Calculated properties

Fe0.79P0.16W0.05 metallic glass by r²SCAN (remark: a learned potential made the glass) → density 8.014 g/cm³, mean coordination 12.4, mean bond length 2.581 Å, formation energy -0.0247 eV/atom